Calculations on the solution equilibrium C4H5NO2 ⇄ C4H4NO2⁻ + H⁺ (solvent: water) (ligand, in any protonation state: succinimidate) with LC-ωPBE-D3(BJ)/SMD//B3LYP-D4 with no outer waters and a literature proton hydration energy (remark: the same calculation in ωB97M-V/SMD missed its lab check; the method's mean absolute error on like measurements is 3.8 log units) yield a −log K_a at 25 °C of 14.9. With ωB97M-V/SMD//B3LYP-D4 with 12 explicit outer waters, we obtain for H⁺ release from aqueous [Zn(NO3)(H2O)5]⁺ with elimination of H2O to form dissolved [Zn(NO3)(OH)(H2O)3] (ligand, in any protonation state: nitrate) (remark: this method missed its lab check; the method's mean absolute error on like measurements is 1.6 log units) a −log K_a at 25 °C of 7.8 and a standard molar Gibbs energy of reaction at 25 °C of 44.4 kJ/mol. With ωB97M-V/C-PCM//B3LYP-D4 with no outer waters and a literature proton hydration energy, we obtain for [Ni(C4H4O6)(H2O)5](aq) ⇌ [Ni(C4H3O6)(H2O)3]⁻(aq) + 2 H2O + H⁺(aq) (ligand, in any protonation state: L-tartrate) (remark: the same calculation in ωB97M-V/SMD missed its lab check) a −log K_a at 25 °C of 12.6. Calculations on the ionization equilibrium [Pd(OH)5(H2O)]⁻ ⇌ H⁺ + [Pd(OH)6]²⁻ in water with ωB97M-V/SMD//B3LYP-D4 with 12 explicit outer waters plus a DLPNO-CCSD(T) correction found without them (remark: the same calculation in ωB97M-V/SMD missed its lab check; the method's mean absolute error on like measurements is 1.9 log units) yield a −log K_a at 25 °C of 8.8. With PBE0-D3(BJ)/SMD//B3LYP-D4 with 12 explicit outer waters, we obtain for the aqueous equilibrium [GeF3(OH)(H2O)2] ⇌ [GeF3(OH)2]⁻ + H2O + H⁺ (remark: the same calculation in ωB97M-V/SMD missed its lab check; the method's mean absolute error on like measurements is 2.2 log units) a −log K_a at 25 °C of 3.3. Calculations on the aqueous equilibrium [Ti(H3SiO4)(OH)3(H2O)2] ⇌ [TiO(H3SiO4)(OH)2]⁻ + 2 H2O + H⁺ (ligand, in any protonation state: silicate) with r2SCAN-D4/SMD//B3LYP-D4 with 12 explicit outer waters (remark: the same calculation in ωB97M-V/SMD missed its lab check; the method's mean absolute error on like measurements is 2.6 log units) yield a −log K_a at 25 °C of 4.0. Calculations on the aqueous protolysis reaction [Fe(NH3)2(H2O)4]³⁺ ⇄ [Fe(NH3)2(OH)(H2O)3]²⁺ + H⁺ with ωB97M-V/C-PCM//B3LYP-D4 with no outer waters and a literature proton hydration energy (remark: the same calculation in ωB97M-V/SMD missed its lab check) yield a −log K_a at 25 °C of -12.7. Calculations on the aqueous protolysis reaction [Ga(C2H7NO)(H2O)4]³⁺ ⇄ [Ga(C2H7NO)(OH)(H2O)3]²⁺ + H⁺ (ligand, in any protonation state: ethanolamine) with DLPNO-CCSD(T)/CBS//B3LYP-D4 plus ωB97M-V/SMD solvation with no outer waters and a literature proton hydration energy (remark: the same calculation in ωB97M-V/SMD missed its lab check; the method's mean absolute error on like measurements is 4.4 log units) yield a −log K_a at 25 °C of -3.1. Calculations on the aqueous equilibrium [SiF(OH)4]⁻ ⇌ [SiO2F(OH)]²⁻ + H2O + H⁺ with DLPNO-CCSD(T)/CBS//B3LYP-D4 plus ωB97M-V/SMD solvation with no outer waters and a literature proton hydration energy (remark: the same calculation in ωB97M-V/SMD missed its lab check; the method's mean absolute error on like measurements is 4.4 log units) yield a −log K_a at 25 °C of 23.3. With ωB97M-V/SMD//B3LYP-D4 with no outer waters and a literature proton hydration energy, we obtain for [WO2(OH)2(H2O)2](aq) ⇌ [WO3(OH)]⁻(aq) + 2 H2O + H⁺(aq) (remark: this method missed its lab check; the method's mean absolute error on like measurements is 4.1 log units) a −log K_a at 25 °C of -0.6 and a standard molar Gibbs energy of reaction at 25 °C of -3.5 kJ/mol. With ωB97M-V/SMD//B3LYP-D4 with 12 explicit outer waters, we obtain for the reaction [WO2Cl(OH)(H2O)2](aq) ⇌ [WO2Cl(OH)2(H2O)]⁻(aq) + H⁺(aq) (remark: this method missed its lab check; the method's mean absolute error on like measurements is 1.6 log units) a −log K_a at 25 °C of 1.2 and a standard molar Gibbs energy of reaction at 25 °C of 6.7 kJ/mol. With ωB97M-V/SMD//B3LYP-D4 with 12 explicit outer waters, we obtain for the aqueous equilibrium [Pd(NO3)(H2O)3]⁺ ⇌ [Pd(NO3)(OH)(H2O)2] + H⁺ (ligand, in any protonation state: nitrate) (remark: this method missed its lab check; the method's mean absolute error on like measurements is 1.6 log units) a −log K_a at 25 °C of 5.1 and a standard molar Gibbs energy of reaction at 25 °C of 29.1 kJ/mol. With LC-ωPBE-D3(BJ)/SMD//B3LYP-D4 with no outer waters and a literature proton hydration energy, we obtain for the loss of H⁺ from [Sn(C3H4N2)(H2O)3]²⁺ to form [Sn(C3H4N2)(OH)(H2O)2]⁺ in aqueous solution (ligand, in any protonation state: pyrazole) (remark: the same calculation in ωB97M-V/SMD missed its lab check; the method's mean absolute error on like measurements is 4.1 log units) a −log K_a at 25 °C of 0.3. With ωB97M-V/C-PCM//B3LYP-D4 with no outer waters and a literature proton hydration energy, we obtain for the aqueous deprotonation reaction [Cd(H2PO4)(H2O)5]⁺ → [Cd(HPO4)(H2O)5] + H⁺ (ligand, in any protonation state: phosphate) (remark: the same calculation in ωB97M-V/SMD missed its lab check) a −log K_a at 25 °C of 6.4. With LC-ωPBE-D3(BJ)/SMD//B3LYP-D4 with no outer waters and a literature proton hydration energy, we obtain for the loss of H⁺ from [Ru(C2H3O2)(H2O)5]²⁺ to form [Ru(C2H3O2)(OH)(H2O)4]⁺ in aqueous solution (ligand, in any protonation state: acetate) (remark: the same calculation in ωB97M-V/SMD missed its lab check; the method's mean absolute error on like measurements is 4.1 log units; a structure keeps a stray imaginary mode) a −log K_a at 25 °C of -0.8. With r2SCAN-D4/SMD//B3LYP-D4 with 12 explicit outer waters, we obtain for the aqueous equilibrium [Co(C2H3O2)(H2O)5]⁺ ⇌ [Co(C2H3O2)(OH)(H2O)4] + H⁺ (ligand, in any protonation state: acetate) (remark: the same calculation in ωB97M-V/SMD missed its lab check; the method's mean absolute error on like measurements is 2.6 log units) a −log K_a at 25 °C of 5.7. Calculations on the aqueous equilibrium [Ru(H2O)6]³⁺ ⇌ [Ru(OH)(H2O)5]²⁺ + H⁺ with PBE0-D3(BJ)/SMD//B3LYP-D4 with 12 explicit outer waters (remark: the same calculation in ωB97M-V/SMD missed its lab check; the method's mean absolute error on like measurements is 2.2 log units) yield a −log K_a at 25 °C of -1.1. Calculations on the aqueous equilibrium [Co(C2H8N2)(H2O)4]²⁺ ⇌ [Co(C2H8N2)(OH)(H2O)2]⁺ + H2O + H⁺ (ligand, in any protonation state: ethylenediamine) with ωB97M-V/SMD//B3LYP-D4 with no outer waters and a literature proton hydration energy (remark: this method missed its lab check; the method's mean absolute error on like measurements is 4.1 log units) yield a −log K_a at 25 °C of 10.1 and a standard molar Gibbs energy of reaction at 25 °C of 57.8 kJ/mol. Calculations on the reaction [WO(OH)3(H2O)2](aq) ⇌ [WO(OH)4(H2O)]⁻(aq) + H⁺(aq) with ωB97M-V/SMD//B3LYP-D4 with 12 explicit outer waters (remark: this method missed its lab check; the method's mean absolute error on like measurements is 1.6 log units) yield a −log K_a at 25 °C of 5.8 and a standard molar Gibbs energy of reaction at 25 °C of 33.3 kJ/mol. With ωB97M-V/SMD//B3LYP-D4 with 12 explicit outer waters, we obtain for the loss of H⁺ from the monoanion C6H8NO6⁻ to form the dianion C6H7NO6²⁻ in water (ligand, in any protonation state: nitrilotriacetate) (remark: the method's mean absolute error on like measurements is 1.1 log units) a −log K_a at 25 °C of 3.3 and a standard molar Gibbs energy of reaction at 25 °C of 19.1 kJ/mol. Calculations on the aqueous equilibrium [CdCl3(H2O)3]⁻ ⇌ [CdCl3(OH)(H2O)]²⁻ + H2O + H⁺ with r2SCAN-D4/SMD//B3LYP-D4 with 12 explicit outer waters (remark: the same calculation in ωB97M-V/SMD missed its lab check; the method's mean absolute error on like measurements is 2.6 log units) yield a −log K_a at 25 °C of 8.8. Calculations on the aqueous acid–base equilibrium [ReO3(OH)(H2O)] ⇌ [ReO4]⁻ + H⁺ + H2O with ωB97M-V/SMD//B3LYP-D4 with no outer waters and a literature proton hydration energy (remark: this method missed its lab check; the method's mean absolute error on like measurements is 4.1 log units) yield a −log K_a at 25 °C of -11.2 and a standard molar Gibbs energy of reaction at 25 °C of -63.7 kJ/mol. Calculations on the aqueous equilibrium [SbCl3(OH)]⁻ + H2O ⇌ [SbCl3(OH)2]²⁻ + H⁺ with LC-ωPBE-D3(BJ)/SMD//B3LYP-D4 with no outer waters and a literature proton hydration energy (remark: the same calculation in ωB97M-V/SMD missed its lab check; the method's mean absolute error on like measurements is 4.1 log units) yield a −log K_a at 25 °C of 10.6. Calculations on the uptake of one H2O molecule by [Bi(OH)3](aq) yielding [Bi(OH)4]⁻(aq) plus H⁺(aq) with r2SCAN-D4/SMD//B3LYP-D4 with no outer waters and a literature proton hydration energy (remark: the same calculation in ωB97M-V/SMD missed its lab check; the method's mean absolute error on like measurements is 4.0 log units) yield a −log K_a at 25 °C of 16.4. With ωB97M-V/SMD//B3LYP-D4 with 12 explicit outer waters plus a DLPNO-CCSD(T) correction found without them, we obtain for the aqueous equilibrium C4H15N3²⁺ ⇌ C4H14N3⁺ + H⁺ (ligand, in any protonation state: diethylenetriamine) (remark: the method's mean absolute error on like measurements is 1.0 log units) a −log K_a at 25 °C of 8.9. Calculations on the ionization equilibrium [YF4(H2O)3]⁻ ⇌ H⁺ + [YF4(OH)(H2O)2]²⁻ in water with DLPNO-CCSD(T)/CBS//B3LYP-D4 plus ωB97M-V/SMD solvation with no outer waters and a literature proton hydration energy (remark: the same calculation in ωB97M-V/SMD missed its lab check; the method's mean absolute error on like measurements is 4.4 log units) yield a −log K_a at 25 °C of 17.0. Calculations on the aqueous equilibrium [TiCl(OH)3(H2O)2] ⇌ [TiCl(OH)4]⁻ + H2O + H⁺ with DLPNO-CCSD(T)/CBS//B3LYP-D4 plus ωB97M-V/SMD solvation with no outer waters and a literature proton hydration energy (remark: the same calculation in ωB97M-V/SMD missed its lab check; the method's mean absolute error on like measurements is 4.4 log units) yield a −log K_a at 25 °C of 4.2. With PBE0-D3(BJ)/SMD//B3LYP-D4 with no outer waters and a literature proton hydration energy, we obtain for the uptake of one H2O molecule by [Si(C2H4NO2)(OH)3](aq) yielding [Si(C2H4NO2)(OH)4]⁻(aq) plus H⁺(aq) (ligand, in any protonation state: glycinate) (remark: the same calculation in ωB97M-V/SMD missed its lab check; the method's mean absolute error on like measurements is 4.1 log units) a −log K_a at 25 °C of 10.7. Calculations on the aqueous equilibrium [Ce(OH)(H2O)8]²⁺ ⇌ [Ce(OH)2(H2O)5]⁺ + 2 H2O + H⁺ with ωB97M-V/SMD//B3LYP-D4 with 12 explicit outer waters (remark: this method missed its lab check; the method's mean absolute error on like measurements is 1.6 log units) yield a −log K_a at 25 °C of 8.9 and a standard molar Gibbs energy of reaction at 25 °C of 50.6 kJ/mol. With DLPNO-CCSD(T)/CBS//B3LYP-D4 plus ωB97M-V/SMD solvation with no outer waters and a literature proton hydration energy, we obtain for the aqueous equilibrium CH4S ⇌ CH3S⁻ + H⁺ (ligand, in any protonation state: methanethiolate) (remark: the same calculation in ωB97M-V/SMD missed its lab check; the method's mean absolute error on like measurements is 3.2 log units) a −log K_a at 25 °C of 21.3. Calculations on the aqueous protolysis reaction [In(H2O)6]³⁺ ⇄ [In(OH)(H2O)5]²⁺ + H⁺ with r2SCAN-D4/SMD//B3LYP-D4 with 12 explicit outer waters (remark: the same calculation in ωB97M-V/SMD missed its lab check; the method's mean absolute error on like measurements is 2.6 log units) yield a −log K_a at 25 °C of 1.2. Calculations on the acid-base equilibrium [Ge(C6H4O2)(OH)3]⁻ + H2O ⇌ H⁺ + [Ge(C6H4O2)(OH)4]²⁻ in water (ligand, in any protonation state: catecholate) with PBE0-D3(BJ)/SMD//B3LYP-D4 with no outer waters and a literature proton hydration energy (remark: the same calculation in ωB97M-V/SMD missed its lab check; the method's mean absolute error on like measurements is 4.1 log units) yield a −log K_a at 25 °C of 18.2.